compound & system & theory & remark & lower bound on the wavenumber of the unstable (imaginary) mode at the TS [cm⁻¹] \\
\hline
Ge(110) surface with each topmost Ge atom bonded to one H atom & etch step (*Ge)(*GeH)2Ge(OH) + HF(g) → (*GeH)2GeF(OH) + *GeH (HF breaking the Ge-Ge back bond), 1.36 nm² cell & r2SCAN+rVV10 & so low a frequency is only rough & 114 \\